Simulation summary

With WC, we obtain for Ga4As3F3 in Cm (remark: doubtful: the cells may differ in a second way, such as a distortion that only some of them made, so their differences needn't come from the stated change) a hole eff. mass (directional harmonic avg.) of 0.126 m_e.

With WC, we obtain for Mg2PN3 in Cmce a calculated E_g (direct) of 3.289 eV.

With r2SCAN, we obtain for SrTiN2O8 in C2/c (biaxially strained by -2.4% in the (100) plane) a mean atomic volume of 11.2 Å3/atom.

Calculations on Zr2Ti5C3N4 in R3m with PET-OMat-S (machine-learned potential) yield a mean atomic volume of 10.7 Å3/atom.

Calculations on Ba2Au3Sn4As in P-4m2 with HSE06 yield a ΔH_f of -0.58 eV atom⁻¹.

Calculations on MgZnO2 in P3m1 (-1.5% uniaxial deformation along [11-20]) with LDA+U yield a strain energy per atom of 1.154 meV atom⁻¹ and a uniaxial stress σ (positive in tension) of -2.052 GPa.

Calculations on UPdGa in P-62m with PBEsol yield a mean atomic volume of 18.5 Å3/atom.

With r2SCAN, we obtain for Ge3O4 in Pbam a longest center-to-vertex distance in the O coordination polyhedron of 2.007 Å.

With HSE06, we obtain for Mg2AsP7 in P1 (-1% uniaxial deformation along [001]) a calculated bandgap energy of 1.05 eV.

Calculations on SrScAgTe3 in P21/m with PBEsol yield a ΔH_f of -1.13 eV atom⁻¹.

Calculations on Na2Li2CaBi2 in R-3m with PBEsol (remark: doubtful) yield a hole eff. mass (directional harmonic avg.) of 0.117 m_e.

With r2SCAN, we obtain for VNbCN in C2/m (at 12 GPa) a unit-cell edge length a of 10.03 Å, a cell length b of 3.013 Å, a lattice parameter c of 5.218 Å, a mass density of 7.270 g/cm^3, a mean distance to the closest neighbouring atom of 2.052 Å and a shortest bond length from Nb to its first coordination sphere of 2.083 Å.

With PBEsol, we obtain for BaFePtP2 in F222 a density of states within about 0.4 eV of the Fermi energy of 0.657 states/eV per atom and a maximum local spin moment of 1.497 μ_B.

With rev-vdW-DF2, we obtain for H4CdO2F2 in C2/m a mean atomic volume of 10.0 Å3/atom.

With MACE-MPA-0 (machine-learned potential), we obtain for SnSi4CGe4 in I-4m2 a ΔH_f of 0.25 eV atom⁻¹.

Calculations on V2C in I4/mcm with r2SCAN yield a density of states within about 0.2 eV of the Fermi energy of 0.442 states/eV per atom.